DFT results

rSCAN predicts that monoclinic CsRbH₂BrCl₃ (C2) (remark: doubtful: it includes the strain energy of another functional's geometry) has a ΔE_mix vs. I422 CsRbH₂Cl₄ and I422 CsRbH₂Br₄ of 0.812 meV per atom.
AM05 predicts that monoclinic CsRbH₂Br₃Cl (C2) (remark: doubtful: it includes the strain energy of another functional's geometry) has a ΔE_mix vs. I422 CsRbH₂Cl₄ and I422 CsRbH₂Br₄ of 1.617 meV per atom.